Simulation summary

NbVO₅ (#8) was studied in PBEsol, where its average volume per atom equals 12.9 Å³/atom.

C14 ZrMn2 (P63/mmc) was studied in LDA, where its magnetization M equals 0.35 Bohr magnetons per atom.